Computed values

Q: What does ωB97M-V//ωB97X-D3(BJ) give for the gas-phase dissociation Mg(EtCp)2⁺ → Mg(EtCp)⁺ + EtCp (remark: not checked against measurements)?
A: The energy change on dissociation at 0 K is 2.23 eV.

Q: What does ωB97M-V//ωB97X-D3(BJ) give for CClI₂⁻(g) → CI₂⁻(g) + Cl(g) (remark: not checked against measurements)?
A: The energy change on dissociation at 0 K is 3.24 eV.

Q: What does ωB97M-V//ωB97X-D3(BJ) give for SH elimination from gaseous SeH(SH)⁺ yielding SeH⁺ (remark: not checked against measurements)?
A: The energy change on dissociation at 0 K is 3.33 eV.

Q: What does ωB97M-V//ωB97X-D3(BJ) give for the gas-phase dissociation Si(NH2)(NMe2)⁺ → Si(NH2)⁺ + NMe2 (remark: not checked against measurements)?
A: The energy change on dissociation at 0 K is 2.44 eV.

Q: What does ωB97M-V//ωB97X-D3(BJ) give for WF₄(OH)⁺ → OH⁺ + WF₄ (gas phase) (remark: not checked against measurements)?
A: The energy change on dissociation at 0 K is 8.27 eV.

Q: What does ωB97M-V//ωB97X-D3(BJ) give for the reaction SnClI⁺(g) → SnI(g) + Cl⁺(g) (remark: not checked against measurements)?
A: The energy change on dissociation at 0 K is 7.62 eV.

Q: What does ωB97M-V//ωB97X-D3(BJ) give for the gas-phase dissociation MoO2H⁻ → MoO2 + H⁻ (remark: not checked against measurements)?
A: The energy change on dissociation at 0 K is 4.60 eV.

Task: estimate the ωB97M-V//ωB97X-D3(BJ) result for the gas-phase dissociation dmbd⁺ → CH3C(CH2)C(CH)CH3 + H⁺ (parent molecule: 2,3-dimethyl-1,3-butadiene) (remark: not checked against measurements).
Answer: energy change on dissociation at 0 K 9.84 eV

Q: What does ωB97M-V//ωB97X-D3(BJ) give for the gas-phase dissociation GaCl2(Me-amd)⁺ → GaCl(Me-amd) + Cl⁺ (Me-amd: N,N'-dimethylacetamidinato) (remark: not checked against measurements)?
A: The energy change on dissociation at 0 K is 9.28 eV.

Task: estimate the ωB97M-V//ωB97X-D3(BJ) result for loss of O⁻ from gaseous MoOI₂⁻ to give MoI₂ (remark: not checked against measurements; unsure, as CCSD(T) disagrees).
Answer: energy change on dissociation at 0 K 7.46 eV

Q: What does ωB97M-V//ωB97X-D3(BJ) give for the gas-phase dissociation SiH3(SMe)⁻ (in loosely held pieces) → SiH2(SMe) + H⁻ (remark: not checked against measurements; the ion is at best metastable)?
A: The energy change on dissociation at 0 K is 2.95 eV.

Task: estimate the ωB97M-V//ωB97X-D3(BJ) result for the reaction SnH(NH₂)₂⁺(g) → Sn(NH₂)₂⁺(g) + H(g) (remark: not checked against measurements).
Answer: energy change on dissociation at 0 K 2.93 eV

Q: What does ωB97M-V//ωB97X-D3(BJ) give for the reaction HfCl₄⁺(g) → HfCl₃⁺(g) + Cl(g) (remark: not checked against measurements)?
A: The energy change on dissociation at 0 K is 1.59 eV.

Task: estimate the ωB97M-V//ωB97X-D3(BJ) result for the gas-phase dissociation ZnEt2(thf)⁺ → ZnEt2 + THF⁺ (thf: tetrahydrofuran) (remark: not checked against measurements).
Answer: energy change on dissociation at 0 K 2.39 eV

Task: estimate the ωB97M-V//ωB97X-D3(BJ) result for loss of H⁻ from gaseous WH₂F₂⁻ to give WHF₂ (remark: not checked against measurements; a ground state's spin is unsure).
Answer: energy change on dissociation at 0 K 3.17 eV

Task: estimate the ωB97M-V//ωB97X-D3(BJ) result for the gas-phase dissociation NHMe⁺ (rearranged) → CH3 + NH⁺ (parent molecule: methylaminyl radical) (remark: not checked against measurements; a ground state's spin is unsure).
Answer: energy change on dissociation at 0 K 10.85 eV

Task: estimate the ωB97M-V//ωB97X-D3(BJ) result for the gas-phase dissociation GeMe(vinyl)⁺ → GeMe⁺ + C2H3 (remark: not checked against measurements).
Answer: energy change on dissociation at 0 K 2.24 eV

Q: What does ωB97M-V//ωB97X-D3(BJ) give for the gas-phase dissociation SnMe(NH2)2⁺ → Sn(NH2)2 + CH3⁺ (remark: not checked against measurements)?
A: The energy change on dissociation at 0 K is 4.31 eV.

Task: estimate the ωB97M-V//ωB97X-D3(BJ) result for the gas-phase dissociation Te(SiMe3)Cl⁺ → Te(SiMe3) + Cl⁺ (remark: not checked against measurements).
Answer: energy change on dissociation at 0 K 7.68 eV

Q: What does ωB97M-V//ωB97X-D3(BJ) give for the gas-phase dissociation BiO⁻ → Bi + O⁻ (remark: not checked against measurements)?
A: The energy change on dissociation at 0 K is 3.33 eV.

Q: What does ωB97M-V//ωB97X-D3(BJ) give for VS₂⁻(g) → VS⁻(g) + S(g) (remark: not checked against measurements; unsure, as CCSD(T) disagrees; a ground state's spin is unsure; spin-contaminated)?
A: The energy change on dissociation at 0 K is 5.22 eV.

Task: estimate the ωB97M-V//ωB97X-D3(BJ) result for the gas-phase dissociation Mg(SiH3)Cl⁻ → Mg(SiH3)⁻ + Cl (remark: not checked against measurements).
Answer: energy change on dissociation at 0 K 4.36 eV

Task: estimate the ωB97M-V//ωB97X-D3(BJ) result for the decomposition of gaseous BCl₂(OH₂)⁻ (loosely associated fragments) into neutral BCl(OH₂) and the Cl⁻ anion (remark: not checked against measurements; a ligand is only loosely held, with no true bond).
Answer: energy change on dissociation at 0 K 1.68 eV

Task: estimate the ωB97M-V//ωB97X-D3(BJ) result for the reaction InCl₂(OSiH₃)⁺(g) → InCl(OSiH₃)⁺(g) + Cl(g) (remark: not checked against measurements; the ion is at best metastable).
Answer: energy change on dissociation at 0 K 1.56 eV

Q: What does ωB97M-V//ωB97X-D3(BJ) give for the gas-phase dissociation InMe(AsH3)⁺ → InMe⁺ + AsH3 (remark: not checked against measurements)?
A: The energy change on dissociation at 0 K is 0.58 eV.

Q: What does ωB97M-V//ωB97X-D3(BJ) give for the gas-phase dissociation CF3CH2OH⁺ → OCH2CF3 + H⁺ (parent molecule: 2,2,2-trifluoroethanol) (remark: not checked against measurements)?
A: The energy change on dissociation at 0 K is 6.97 eV.

Task: estimate the ωB97M-V//ωB97X-D3(BJ) result for RuHCl₃⁻(g) → RuHCl₂⁻(g) + Cl(g) (remark: not checked against measurements; a ground state's spin is unsure).
Answer: energy change on dissociation at 0 K 3.20 eV

Task: estimate the ωB97M-V//ωB97X-D3(BJ) result for the gas-phase dissociation Si(iPr)F3⁻ → Si(iPr)F2 + F⁻ (remark: not checked against measurements; the ion is at best metastable; a dipole-bound anion wouldn't show in this basis).
Answer: energy change on dissociation at 0 K 2.81 eV

Task: estimate the ωB97M-V//ωB97X-D3(BJ) result for the gas-phase dissociation HfOCl2⁺ → HfOCl + Cl⁺ (remark: not checked against measurements).
Answer: energy change on dissociation at 0 K 7.74 eV

Q: What does ωB97M-V//ωB97X-D3(BJ) give for the gas-phase dissociation Pd(allyl)H⁻ → PdH⁻ + allyl (remark: not checked against measurements)?
A: The energy change on dissociation at 0 K is 1.87 eV.

Q: What does ωB97M-V//ωB97X-D3(BJ) give for the gas-phase dissociation Ge(tBu)Cl3⁻ → GeCl3⁻ + tBu (remark: not checked against measurements)?
A: The energy change on dissociation at 0 K is 0.46 eV.

Q: What does ωB97M-V//ωB97X-D3(BJ) give for RuH(CO)₄⁻(g) → Ru(CO)₄⁻(g) + H(g) (remark: not checked against measurements; far from the other functionals)?
A: The energy change on dissociation at 0 K is 3.13 eV.